an O vacancy with added NH near the interface of amorphous SiO2 on amorphous InGaZnO4, 0.8 Å into the amorphous InGaZnO4 from interface 1 by HISS (remark: one site in one model; a lower structure may be missing; includes a wider rearrangement of the stack; not checked against measurements) → passivation reaction energy (negative if exothermic) exchanging atoms with N2 molecules and H2 molecules (Fermi level at mid-gap of amorphous InGaZnO4) 1.09 eV, passivation reaction energy (negative if exothermic) from NH3, releasing H2 (Fermi level at mid-gap of amorphous InGaZnO4) 2.32 eV